{"compound": "Al₅GaNP₃As₂", "space_group": "Pm", "method": "PBEsol", "Ga₆NP₃As₂–Al₆NP₃As₂ mixing energy (Pm endmembers as reference) [meV/atom]": 15.78}